{"compound": "BiInBa", "space_group": "No. 62", "method": "r2SCAN+rVV10", "formation enthalpy [eV atom⁻¹]": -0.72}